Crystal; Symmetry; System; experiment; Method; Remark; Result
ordered Ge0.5Si0.5C; P-4m2; -; -; PBE; -; "unit-cell parameter a 3.177 angstrom; unit-cell parameter c 4.486 angstrom; mass density 4.574 g cm⁻³; avg. NN distance rNN 1.927 angstrom"
NiPtSi2; Pmn21; -; -; r²SCAN; -; E_f -0.57 eV per atom
Al2GaSb3; Cmcm; -; -; PBE; -; "mass density 4.662 g cm⁻³; avg. NN distance rNN 2.737 angstrom; unit-cell parameter a 4.605 angstrom; lattice parameter b 25.48 angstrom; unit-cell parameter c 5.937 angstrom; Sb-site bond distance averaged over the first neighbor shell 2.787 angstrom"
ordered Sn0.125Ge0.625Si0.25; P3m1; P3m1 configuration, 10% heteroatomic pairs; -; PBEsol; -; mean atomic volume 23.5 Å³ per atom
InGaAlP3; Imm2; -1.5% biaxial strain in the (001) plane; -; GFN1-xTB (tight binding); -; "energy relative to the unstrained structure 3.151 meV atom⁻¹; mean in-plane normal stress in the tension-positive convention -1.481 GPa"
Pd4Fe; R-3m; constrained to the FeCu4 lattice; -; PBE; -; magnetization M 0.68 μB per atom
ordered ZrSe1.5Te0.5; Cm; -1% biaxial strain parallel to (100); -; r2SCAN+D3(BJ); -; "maximum first-shell Zr–neighbour separation r_max 2.900 angstrom; ε⊥ (normal to the (100) plane) 0.454 %"
In4Au3; I4/mmm; -; -; PET-OMat-S (machine-learned potential); -; mean atomic volume 22.6 Å³ per atom
α-WO3; P4/ncc; +3.6% biaxial strain parallel to (001); unstrained WO3 (phase not stated): band gap = 2.7 eV (indirect, approximate); r²SCAN; -; computed energy band gap 0.87 eV
Zn2CuO3; P3m1; -; -; MACE-MPA-0 (machine-learned potential); -; lowest Γ-point phonon frequency excluding acoustic modes (imaginary reported as negative) 59.70 cm⁻¹
Zr2PbSrO6; I-42m; uniaxial [100] strain of +1%; -; PBE0@PBE; -; computed energy band gap 5.43 eV
FeCoNiAl; P4mm; +3% shear strain between [100] and [001]; -; LDA; -; magnetization M 1.13 μB per atom
Al2In2N3Sb; P3m1; -1% biaxial strain parallel to (0001); -; r2SCAN+D3(BJ); -; "average DOS within approximately ±0.2 eV of the Fermi level 0.118 states/eV per atom; energy relative to the unstrained structure 3.154 meV atom⁻¹; mean in-plane normal stress in the tension-positive convention -3.003 GPa"
mitrofanovite Pt3Te4; R-3m; -; -; PBE; doubtful: it includes the strain energy of another functional's geometry; E_f -0.30 eV per atom
NiPd2Co2Fe5; Amm2; -; -; PBEsol; -; magnetization M 1.85 μB per atom
ZrVTa2Ti2C6; P3m1; -; -; PBEsol; -; "unit-cell parameter a 3.107 angstrom; unit-cell parameter c 15.13 angstrom; mass density 8.821 g cm⁻³; avg. NN distance rNN 2.175 angstrom; shortest Ti nearest-neighbour distance 2.155 angstrom; maximum first-shell Ti–neighbour separation r_max 2.195 angstrom"
Hg2STe; R3m; -; -; r²SCAN; -; average DOS within approximately ±0.2 eV of the Fermi level 0.044 states/eV per atom
Al5InN5Sb; P3m1; -1% biaxial strain parallel to (0001); -; PBEsol; -; "average DOS within approximately ±0.4 eV of the Fermi level 0.133 states/eV per atom; energy relative to the unstrained structure 2.760 meV atom⁻¹; mean in-plane normal stress in the tension-positive convention -3.131 GPa"
InGa2B2P5; I-4m2; -; -; PBE; -; computed energy band gap 0.45 eV
Ti2HfN2O; I4mm; -1.5% biaxial strain parallel to (001); -; LDA; -; ε⊥ (normal to the (001) plane) 0.836 %
SnAl2SrO6; R32; -; -; LAK; doubtful: it includes the strain energy of another functional's geometry; E_f -2.72 eV per atom
WNbS2Se2; P3m1; -; -; GFN1-xTB (tight binding); -; "DOS at EF 0.930 states/eV per atom; second-order elastic constant C11 139.1 GPa; second-order elastic constant C12 35.22 GPa; second-order elastic constant C13 16.23 GPa; second-order elastic constant C33 92.23 GPa; second-order elastic constant C44 -4.05 GPa"
AlGaScN3; Imm2; -; -; RPBE; -; E_f -0.98 eV per atom
SnPt3SSe7; P3m1; +1.6% biaxial strain in the (0001) plane; -; GFN1-xTB (tight binding); -; "average DOS within approximately ±0.4 eV of the Fermi level 0.421 states/eV per atom; energy relative to the unstrained structure 1.550 meV atom⁻¹; mean in-plane normal stress in the tension-positive convention 0.962 GPa"